compound  space group  system  method  d_NN(K–Te) at q = +1 [Å]
rhombohedral Bi₂Te₃  R3̄m  Kᵢ defect  DD-RSH-CAM  3.15